When the (10-10) surface of NbCoP [P-62m] (20.8 Å film) is calculated with PBEsol, the density of electronic states g(E) within roughly 0.2 eV on either side of the Fermi level is 0.994 states/eV per atom.

When the cubic SrRhAs(001) surface [P2_13] (film 6.5 angstroms in thickness) is calculated with r2SCAN, the density of electronic states g(E) within roughly 0.2 eV on either side of the Fermi level is 0.589 states/eV per atom.

When the (100) surface of Hf4CN [I41md] (7.5 Å film) is calculated with HSE06, the density of electronic states g(E) within roughly 0.2 eV on either side of the Fermi level is 0.457 states/eV per atom.

We ran r2SCAN on the hexagonal RhPdAs(10-10) surface [P-62m] (film 16.7 angstroms in thickness) and found that its density of electronic states g(E) within roughly 0.2 eV on either side of the Fermi level is 0.328 states/eV per atom.

When tetragonal Nb5Pt4Cu [P4/mmm] is calculated with r2SCAN (remark: doubtful), the density of electronic states g(E) within roughly 0.2 eV on either side of the Fermi level is 0.670 states/eV per atom.

We ran HSE06 on the (10-10) surface of La3PdGa3Ge2 [P-62m] (6.3 Å film) and found that its density of electronic states g(E) within roughly 0.2 eV on either side of the Fermi level is 0.277 states/eV per atom.

When the tetragonal SrZn2Al2(100) surface [I4/mmm] (film 4.2 angstroms in thickness) is calculated with PBEsol (remark: doubtful), the density of electronic states g(E) within roughly 0.2 eV on either side of the Fermi level is 0.759 states/eV per atom.

When the tetragonal RuCo2Ni2Al5(110) surface [P4mm] (film 8.2 angstroms in thickness) is calculated with HSE12s, the density of electronic states g(E) within roughly 0.2 eV on either side of the Fermi level is 0.220 states/eV per atom, the spin polarisation near the Fermi level is 3.16 % and the maximum local spin moment is 1.873 μB.

We ran HISS on the monoclinic La4GaSb(100) surface [C2/c] (film 12.3 angstroms in thickness) and found that its density of electronic states g(E) within roughly 0.2 eV on either side of the Fermi level is 0.861 states/eV per atom.

When a (001)-oriented slab of BaRhIn2 (thickness ~8 Å, Mg replacing the outermost In atoms) is calculated with LDA, the density of electronic states g(E) within roughly 0.2 eV on either side of the Fermi level is 0.575 states/eV per atom.

When tetragonal PrCoGe3 [I4mm] is calculated with PBEsol, the density of electronic states g(E) within roughly 0.2 eV on either side of the Fermi level is 1.857 states/eV per atom, the spin polarisation near the Fermi level is 80.31 % and the maximum local spin moment is 1.997 μB.

We ran r²SCAN+SOC on the tetragonal YAu2(001) surface [I4/mmm] (film 17.9 angstroms in thickness) and found that its density of electronic states g(E) within roughly 0.2 eV on either side of the Fermi level is 0.478 states/eV per atom.

When a (100) film of Ag4Al3 (about 11 Å thick ({211} on the underlying cubic axes), with Li for the outermost Ag) is calculated with r2SCAN, the density of electronic states g(E) within roughly 0.2 eV on either side of the Fermi level is 0.295 states/eV per atom.

We ran PBEsol on monoclinic AgMnO2 [C2/m] (remark: not the ground state) and found that its density of electronic states g(E) within roughly 0.2 eV on either side of the Fermi level is 0.185 states/eV per atom, its Fermi-surface average of vF is 2.181 10⁵ m/s, its spin polarisation near the Fermi level is 18.95 % and its maximum local spin moment is 3.309 μB.

We ran BEEF-vdW on YRh2Ga2 [P4/nmm] and found that its density of electronic states g(E) within roughly 0.2 eV on either side of the Fermi level is 0.528 states/eV per atom.

We ran HSE06 on the rhombohedral ordered Sn0.25Ge0.75(11-20) surface [R-3] (film 15.5 angstroms in thickness) and found that its density of electronic states g(E) within roughly 0.2 eV on either side of the Fermi level is 0.254 states/eV per atom.

When Ca2Pd2Bi [C2/c] is calculated with PBEsol, the density of electronic states g(E) within roughly 0.2 eV on either side of the Fermi level is 0.459 states/eV per atom.

We ran TM on a (001)-oriented slab of Au3Ag4 (slab thickness of about 12 Å) (remark: doubtful) and found that its density of electronic states g(E) within roughly 0.2 eV on either side of the Fermi level is 0.251 states/eV per atom.

When the rhombohedral PtAu8Ag6(10-11) surface [R-3] (film 11.7 angstroms in thickness) is calculated with PBEsol, the density of electronic states g(E) within roughly 0.2 eV on either side of the Fermi level is 0.284 states/eV per atom.

When a (10-11)-oriented slab of Co2PtNi2 (about 9 Å thick, orientation given in the ordered crystal's axes, with manganese in place of the outermost cobalt) is calculated with PBEsol+SOC, the density of electronic states g(E) within roughly 0.2 eV on either side of the Fermi level is 1.262 states/eV per atom, the maximum local spin moment is 3.704 μB and the max. abs. orbital moment on a single atom is 0.098 μB.

When the tetragonal SrAu2P(100) surface [I-4m2] (film 8.7 angstroms in thickness) is calculated with rVV10, the density of electronic states g(E) within roughly 0.2 eV on either side of the Fermi level is 0.370 states/eV per atom.

When rhombohedral Sc2SiSe [R-3m] is calculated with LDA, the density of electronic states g(E) within roughly 0.2 eV on either side of the Fermi level is 0.261 states/eV per atom and the Fermi-surface average of vF is 4.830 10⁵ m/s.

We ran LDA on the monoclinic AgAuTe(001) surface [C2/m] (film 22.2 angstroms in thickness) and found that its density of electronic states g(E) within roughly 0.2 eV on either side of the Fermi level is 0.172 states/eV per atom.

We ran r2SCAN on the tetragonal TaNiGa(110) surface [I4mm] (film 12.1 angstroms in thickness) and found that its density of electronic states g(E) within roughly 0.2 eV on either side of the Fermi level is 0.579 states/eV per atom.